HSE06 predicts that the C_O-W_Hf associate in monoclinic hafnium dioxide (charge +1, spin 1/2, on the O site with 4 Hf at a mean 2.20 Å, about C1 symmetry, nucleus: Hf with 6 O at 2.03 to 2.23 Å and 1 C at 2.44 Å, 2.44 Å from the atom with the most spin) (remark: hardly checked against measurements for such a metal; this charge is never the stable one; the isotropic part lacks core polarization) has an isotropic component of the ¹⁷⁷Hf hyperfine tensor of 39.8 MHz and a ¹⁷⁷Hf anisotropic hyperfine parameter b (A∥ = a + 2b) of 8.11 MHz.